Compound  Space group  Case  Method  Calculated band gap [eV]  experimental value
PbGeO4  P-421m  -  HISS  2.7  -
monoclinic Cd3S2Te4Zn3  Cm  -  GW (G₀W₀@r²SCAN)  1.2  -
Na2AlGaS4  I-42m  -  WC  2.9  -
tetragonal Pd-In compound PdIn2  I4/mcm  +1.6% (100) biaxial strain, out-of-plane dimension fixed  optB88-vdW  0.0  -
tetragonal Sc-Ag-Zn compound Sc3Ag2Zn  P4/mmm  -  HSE06  0.0  -
tetragonal Hf-Ag-Pt-Zn compound HfAgPtZn  I-4m2  same cell size and shape as HfRhPtZn  HSE06  0.0  -
orthorhombic Au2Cs2HgTe4Zn  C222  -  DD-r²SCANH  2.1  -
tetragonal zinc indium selenide  P-42m  -  HISS  2.3  ZnIn2Se4 (phase not stated): band gap = 1.82 eV (one of three discrepant reported values)
orthorhombic V2MoO8 (vanadium molybdenum oxide)  Cmm2  +1% strain applied along the [100] axis  vdW-DF-cx  0.9  -
Ba2MgSb2  Cmc21  on the lattice of Ba2MgBi2  r2SCAN  1.1  -
orthorhombic dicalcium stannate  Pbam  -  HSE06  4.5  band gap = 5.05 eV
SrMg5P4  P-3m1  -  r²SCAN0  2.8  -